Relaxed structures from a DFT study of interstitial H near the interface of Al2O3 on Si(001)

They can include metastable forms and reference structures, such as a clean host or a free molecule. Learned potentials proposed many of the starting structures, and made any amorphous part.

A periodic cell (Al54H5O93Si104, net moment 1 μB), relaxed in HSE06:
256
Lattice="10.8885 0 0 0 10.8885 0 0.0498 0.3116 31.9149" pbc="T T T"
O 1.324 4.133 0.123
O 4.003 7.068 0.139
H 2.779 1.93 0.228
Si 2.801 3.424 0.261
Si 5.136 5.947 0.539
Si 5.979 10.413 0.507
Si 8.346 2.569 0.554
Si 0.183 5.264 0.56
Si 10.661 0.444 0.693
Si 3.009 8.228 0.733
Si 7.711 8.759 0.667
Si 6.846 1.319 1.843
Si 1.352 6.932 1.817
Si 9.507 4.16 1.902
Si 4.111 4.323 1.941
Si 6.787 6.99 1.876
Si 9.472 9.69 1.886
Si 4.28 9.662 2.008
Si 1.291 1.448 2.133
Si 5.487 2.815 3.14
Si 8.163 5.585 3.191
Si 0.008 8.299 3.176
Si 2.822 0.117 3.277
Si 2.691 5.62 3.284
Si 8.189 0.128 3.352
Si 10.836 2.879 3.372
Si 5.511 8.268 3.395
Si 4.135 1.528 4.609
Si 6.813 4.198 4.553
Si 9.534 6.949 4.574
Si 1.388 9.64 4.575
Si 9.523 1.49 4.711
Si 1.368 4.244 4.656
Si 4.076 6.929 4.667
Si 6.861 9.64 4.718
Si 0.049 0.115 5.971
Si 5.47 0.153 6
Si 2.75 2.865 5.974
Si 8.151 2.881 5.998
Si 5.463 5.547 5.956
Si 10.893 5.61 5.982
Si 2.724 8.303 5.991
Si 8.225 8.278 6.022
Si 1.394 1.487 7.336
Si 4.11 4.216 7.335
Si 9.538 4.235 7.34
Si 6.826 6.911 7.336
Si 4.092 9.667 7.341
Si 6.821 1.51 7.375
Si 1.376 6.952 7.361
Si 9.588 9.661 7.35
Si 2.739 0.128 8.708
Si 8.219 0.139 8.697
Si 0.015 2.853 8.685
Si 5.455 2.878 8.711
Si 2.759 5.58 8.692
Si 8.192 5.582 8.714
Si 0.038 8.321 8.72
Si 5.467 8.297 8.686
Si 4.101 1.499 10.041
Si 1.386 4.218 10.033
Si 6.852 9.657 10.039
Si 9.559 1.499 10.089
Si 6.834 4.222 10.07
Si 4.122 6.932 10.069
Si 9.55 6.973 10.053
Si 1.383 9.669 10.098
Si 5.511 0.17 11.363
Si 2.728 2.838 11.388
Si 8.165 2.851 11.439
Si 0.033 5.607 11.367
Si 5.524 5.607 11.442
Si 2.751 8.287 11.422
Si 8.198 8.313 11.438
Si 0.02 0.135 11.477
Si 4.15 4.17 12.688
Si 9.53 4.285 12.704
Si 4.175 9.68 12.672
Si 1.393 1.512 12.815
Si 6.82 1.477 12.833
Si 1.371 6.926 12.78
Si 9.511 9.675 12.849
Si 6.893 6.96 12.855
Si 2.814 5.514 14.004
Si 10.832 2.937 14.055
Si 5.521 8.417 14.101
Si 2.852 10.988 14.059
Si 5.441 2.86 14.16
Si 8.269 5.568 14.223
Si 10.87 8.271 14.162
Si 8.143 0.143 14.269
Si 4.146 6.962 15.258
Si 1.43 4.188 15.358
Si 1.435 9.667 15.359
Si 9.491 1.653 15.515
Si 6.826 4.192 15.526
Si 4.096 1.471 15.554
Si 9.592 6.939 15.681
Si 6.763 9.682 15.711
Si 0.461 0.603 16.398
Si 2.151 2.283 16.558
Si 5.693 5.901 16.64
Si 2.669 8.13 16.61
Si 0.514 5.803 16.756
Si 7.951 2.727 17.035
Si 7.971 8.103 17.022
Si 5.596 0.435 17.087
O 1.564 7.016 17.145
O 6.849 6.91 17.275
O 6.969 1.382 17.5
H 0.152 0.315 17.827
H 4.918 5.347 17.765
O 3.588 8.707 17.791
O 2.18 2.358 18.22
O 0.439 5.043 18.205
O 8.517 8.758 18.386
O 8.281 3.351 18.462
O 5.198 0.383 18.721
Al 1.068 3.63 19.247
Al 1.615 0.859 19.284
O 1.495 10.039 19.285
Al 7.029 0.893 19.402
Al 3.733 8.27 19.451
O 8.787 0.612 19.601
O 2.505 4.671 19.6
O 5.432 7.615 19.612
O 0.348 2.056 19.681
Al 1.164 6.05 19.75
O 5.415 4.708 19.828
O 7.923 5.616 19.859
Al 8.649 9.637 19.926
Al 6.262 6.158 20.047
O 2.248 7.479 19.996
Al 7.641 3.779 20.138
O 10.694 7.207 20.092
O 6.586 2.302 20.308
O 6.912 10.169 20.303
Al 4.449 0.218 20.406
Al 0.86 8.785 20.353
O 2.905 1.063 20.497
Al 9.836 1.603 20.626
Al 3.909 4.431 20.582
O 0.286 4.679 20.574
Al 9.125 6.636 20.701
O 4.29 9.412 20.684
O 10.171 9.627 20.805
Al 6.028 8.725 20.964
O 8.083 8.111 21.081
O 9.073 3.133 21.152
O 4.145 3.038 21.632
O 6.122 6.615 21.793
O 5.239 0.737 21.913
O 10.623 0.93 22.036
O 3.42 5.5 22.01
Al 2.826 1.907 22.055
Al 5.864 2.503 22.059
O 6.941 4.059 22.052
Al 10.447 4.444 22.143
O 1.382 9.207 22.111
O 9.094 5.695 22.227
O 1.545 3.116 22.381
Al 10.65 10.037 22.515
O 6.223 9.145 22.73
Al 4.668 6.471 22.755
O 7.375 1.674 22.901
Al 8.216 8.448 22.884
Al 6.674 10.936 22.905
Al 8.336 3.124 22.96
Al 2.185 4.647 22.977
O 0.731 5.607 23.054
Al 7.237 5.579 23.097
O 10.004 8.306 23.18
O 8.356 10.22 23.249
O 2.184 0.887 23.322
O 3.993 7.97 23.258
O 10.083 3.169 23.428
Al 2.436 8.771 23.406
Al 0.442 1.809 23.499
Al 10.916 6.995 23.947
O 5.307 2.734 23.967
O 5.501 5.572 23.986
O 7.666 7.154 23.954
O 10.755 10.828 24.239
O 7.978 4.356 24.302
Al 4.991 9.182 24.273
O 3.004 4.149 24.436
O 5.737 10.833 24.491
O 1.476 7.846 24.571
Al 4.768 4.206 24.701
O 3.208 9.757 24.72
Al 9.143 10.485 24.832
Al 2.158 0.45 25.079
Al 5.095 1.429 25.091
O 1.063 2.063 25.283
O 10.281 6.154 25.359
Al 8.893 5.068 25.591
Al 7.417 7.687 25.643
O 5.73 8.301 25.64
O 3.462 1.576 25.682
O 8.573 9.048 25.691
Al 2.346 3.154 25.845
O 8.55 0.597 26.188
Al 2.022 8.453 26.189
O 7.747 6.108 26.437
O 1.459 10.236 26.442
O 4.521 4.351 26.475
O 5.89 2.019 26.57
O 1.87 4.898 26.59
O 3.492 7.45 26.736
O 9.886 4.23 26.817
Al 0.297 5.755 26.923
Al 3.428 5.719 27.039
Al 7.368 1.374 27.192
O 0.824 7.531 27.18
Al 8.245 9.768 27.348
Al 5.213 8.122 27.412
O 2.785 2.892 27.721
Al 4.758 2.885 27.687
O 7.273 8.298 27.664
Al 0.433 10.873 27.753
O 9.954 9.739 27.936
Al 9.689 2.992 28.009
O 7.979 2.654 28.184
Al 7.637 6.598 28.162
O 7.072 10.892 28.229
O 10.64 1.535 28.341
O 5.683 6.556 28.254
O 4.709 9.434 28.375
O 9.46 6.9 28.529
Al 10.657 8.152 28.469
O 0.532 5.237 28.687
O 4.461 1.369 28.792
Al 1.946 4.22 28.8
O 3.347 5.321 28.805
Al 2.733 1.561 28.949
O 1.818 10.966 28.948
O 5.624 3.805 28.963
Al 5.473 10.756 29.128
O 7.993 5.231 29.278
Al 5.02 5.431 29.426
Al 7.307 3.655 29.534
Al 9.835 5.422 29.621
O 9.919 3.522 29.695
O 1.674 2.728 29.866
O 0.556 8.634 29.871
Al 10.887 2.102 30.185
Al 1.409 9.969 30.389
H 3.58 4.077 30.923
O 5.698 10.901 30.853
O 5.609 5.664 31.02
O 0.427 0.474 31.06
O 7.529 3.174 31.16
O 10.284 6.009 31.185
H 8.177 8.676 31.204
O 2.599 9.594 31.526
O 9.769 1.989 31.901

A periodic cell (Al54H5O93Si104, charge -1), relaxed in HSE06:
256
Lattice="10.8885 0 0 0 10.8885 0 0.0498 0.3116 31.9149" pbc="T T T"
O 4.075 7.091 0.14
Si 0.198 5.453 0.332
Si 8.409 2.59 0.528
Si 5.153 5.92 0.53
Si 6.047 10.428 0.511
Si 10.735 0.442 0.649
Si 7.784 8.771 0.648
Si 3.069 8.264 0.693
Si 3.268 2.562 0.788
H 4.281 1.466 0.929
Si 6.927 1.345 1.846
Si 9.674 4.183 1.781
Si 1.396 6.974 1.762
Si 6.863 6.968 1.828
Si 1.493 1.525 1.927
Si 9.547 9.702 1.882
Si 4.202 4.309 1.974
Si 4.346 9.671 1.996
Si 8.294 5.575 3.114
Si 2.871 0.131 3.243
Si 5.623 2.863 3.187
Si 2.724 5.623 3.23
Si 0.092 8.321 3.167
Si 8.266 0.14 3.338
Si 0.083 2.876 3.255
Si 5.585 8.252 3.35
Si 9.61 6.955 4.536
Si 4.212 1.538 4.573
Si 9.648 1.51 4.639
Si 1.432 4.243 4.615
Si 6.967 4.222 4.551
Si 4.143 6.918 4.616
Si 1.473 9.655 4.564
Si 6.926 9.638 4.68
Si 0.127 0.128 5.946
Si 2.825 2.874 5.94
Si 0.073 5.611 5.947
Si 5.552 5.555 5.916
Si 5.539 0.155 5.965
Si 8.285 2.884 5.97
Si 2.809 8.303 5.958
Si 8.293 8.28 5.987
Si 1.467 1.502 7.312
Si 6.909 1.517 7.324
Si 4.19 4.224 7.296
Si 9.626 4.246 7.332
Si 6.891 6.924 7.311
Si 1.449 6.955 7.323
Si 4.165 9.672 7.315
Si 9.653 9.67 7.314
Si 2.805 0.134 8.681
Si 8.284 0.142 8.668
Si 0.093 2.861 8.674
Si 5.531 2.879 8.67
Si 2.832 5.586 8.658
Si 8.254 5.588 8.688
Si 0.103 8.324 8.684
Si 5.534 8.305 8.666
Si 4.169 1.506 10.01
Si 1.46 4.229 10.013
Si 6.891 4.229 10.043
Si 4.181 6.942 10.045
Si 9.611 6.982 10.025
Si 6.914 9.667 10.018
Si 9.617 1.507 10.064
Si 1.439 9.676 10.069
Si 5.565 0.175 11.343
Si 0.09 5.613 11.342
Si 2.794 2.844 11.368
Si 8.216 2.856 11.415
Si 5.576 5.611 11.418
Si 2.804 8.295 11.399
Si 8.254 8.318 11.416
Si 0.071 0.14 11.45
Si 4.204 4.178 12.677
Si 9.579 4.293 12.679
Si 4.221 9.691 12.655
Si 1.44 1.521 12.789
Si 6.864 1.488 12.816
Si 1.42 6.934 12.757
Si 6.94 6.967 12.832
Si 9.557 9.686 12.827
Si 10.868 2.938 14.033
Si 2.855 5.518 13.988
Si 2.894 11.002 14.043
Si 0.024 8.279 14.135
Si 5.561 8.421 14.084
Si 5.485 2.865 14.157
Si 8.31 5.571 14.199
Si 8.178 0.148 14.252
Si 4.185 6.966 15.246
Si 1.459 4.195 15.335
Si 1.475 9.675 15.334
Si 9.518 1.657 15.5
Si 6.874 4.196 15.52
Si 4.115 1.492 15.553
Si 9.621 6.956 15.65
Si 6.784 9.699 15.698
Si 0.489 0.604 16.372
Si 2.159 2.298 16.559
Si 5.73 5.902 16.63
Si 2.699 8.135 16.59
Si 0.532 5.814 16.722
Si 7.979 2.72 17.046
Si 7.995 8.116 16.996
Si 5.602 0.451 17.09
O 1.587 7.022 17.097
O 6.878 6.925 17.246
O 6.975 1.39 17.498
H 0.168 0.309 17.797
H 4.969 5.337 17.76
O 3.593 8.705 17.79
O 2.135 2.373 18.218
O 0.435 5.058 18.164
O 8.536 8.768 18.357
O 8.323 3.336 18.471
O 5.183 0.405 18.719
Al 1.581 0.867 19.28
Al 0.979 3.646 19.261
O 1.46 10.047 19.28
Al 7.005 0.884 19.422
Al 3.712 8.255 19.452
O 8.759 0.595 19.601
O 5.405 7.589 19.631
O 0.307 2.048 19.691
O 2.409 4.667 19.663
O 5.303 4.725 19.831
Al 1.109 6.061 19.754
O 7.883 5.577 19.877
Al 8.625 9.603 19.922
O 2.212 7.483 19.979
Al 6.22 6.12 20.093
O 10.658 7.228 20.086
Al 7.678 3.749 20.165
O 6.575 2.315 20.301
O 6.895 10.136 20.272
Al 4.401 0.239 20.416
Al 0.826 8.793 20.356
O 2.854 1.077 20.506
O 0.11 4.727 20.505
Al 9.806 1.561 20.645
Al 3.831 4.429 20.626
Al 9.124 6.565 20.727
O 4.261 9.424 20.657
O 10.138 9.626 20.802
Al 5.993 8.724 20.951
O 8.068 8.071 21.073
O 9.07 3.093 21.185
O 4.092 3.021 21.659
O 6.105 6.587 21.821
O 5.251 0.732 21.888
Al 2.678 1.98 22.036
O 3.394 5.513 22.04
O 10.557 0.897 22.064
Al 5.831 2.51 22.084
O 6.926 4.046 22.057
O 1.331 9.198 22.118
O 1.461 3.265 22.233
Al 10.498 4.372 22.159
O 9.083 5.642 22.262
Al 10.575 10 22.526
O 6.179 9.136 22.709
Al 4.654 6.458 22.787
O 7.364 1.663 22.905
Al 8.169 8.409 22.879
Al 6.655 10.929 22.892
Al 8.319 3.121 22.986
Al 2.167 4.675 23.017
O 0.709 5.624 23.053
Al 7.205 5.554 23.125
O 3.953 7.952 23.244
O 9.959 8.282 23.182
O 8.321 10.188 23.218
O 2.031 0.978 23.309
Al 2.394 8.741 23.402
O 10.063 3.123 23.475
Al 0.294 1.682 23.62
O 5.327 2.761 23.984
O 5.468 5.546 24.01
Al 10.865 6.976 23.966
O 7.606 7.144 23.974
Al 4.936 9.199 24.244
O 7.946 4.339 24.331
O 10.648 10.813 24.261
O 2.963 4.06 24.431
O 5.747 10.826 24.482
O 1.435 7.841 24.587
O 3.192 9.822 24.583
Al 4.715 4.202 24.76
Al 9.031 10.479 24.837
Al 2.165 0.429 25.061
Al 5.095 1.429 25.074
O 0.991 1.98 25.367
O 10.212 6.142 25.362
O 3.45 1.538 25.561
Al 8.819 5.091 25.626
O 5.596 8.282 25.63
Al 7.3 7.694 25.662
O 8.47 9.049 25.687
Al 2.268 3.121 25.89
O 8.458 0.609 26.175
Al 1.899 8.376 26.25
O 1.438 10.18 26.419
O 4.466 4.413 26.524
O 1.759 4.899 26.489
O 7.657 6.12 26.46
O 5.831 2.027 26.585
O 3.36 7.391 26.837
O 9.818 4.273 26.872
Al 0.246 5.7 26.943
Al 7.31 1.391 27.216
Al 3.234 5.623 27.16
O 0.665 7.505 27.173
Al 8.161 9.773 27.349
Al 5.079 8.111 27.425
O 2.837 2.798 27.593
O 7.142 8.319 27.621
Al 4.674 2.879 27.694
Al 0.4 10.896 27.713
O 9.893 9.771 27.908
Al 9.65 3.028 28.054
O 7.94 2.661 28.212
Al 7.51 6.634 28.181
O 7.009 10.9 28.239
O 5.592 6.581 28.322
O 10.565 1.541 28.351
O 4.629 9.445 28.39
Al 10.555 8.175 28.474
O 9.265 7.035 28.623
O 0.422 5.412 28.772
O 4.416 1.383 28.874
Al 2.673 1.672 28.911
O 1.789 11.037 28.896
O 5.556 3.799 28.969
O 3.213 5.28 28.972
Al 5.402 10.769 29.146
O 7.896 5.232 29.256
Al 4.938 5.406 29.439
Al 7.229 3.654 29.544
Al 9.675 5.531 29.638
O 9.912 3.577 29.723
Al 1.69 4.631 29.734
O 0.588 8.657 29.798
O 1.612 2.783 29.872
Al 10.86 2.097 30.152
Al 1.458 9.987 30.311
O 5.742 10.871 30.863
O 0.44 0.446 31.017
O 5.542 5.553 31.035
O 7.544 3.176 31.161
O 9.975 6.2 31.221
H 8.26 8.714 31.184
H 3.333 3.129 31.257
O 1.436 5.025 31.418
O 2.646 9.594 31.458
O 9.808 1.973 31.868
